Simulation summary

Ba$_{2}$RhNi (11$\bar{2}$0) in R3m, 6.4 Å thick film by DFT (r2SCAN) => mean distance to the nearest neighbour 2.716 Å, distance between the film's outermost nuclei 4.522 Å, shortest distance between two atoms 2.299 Å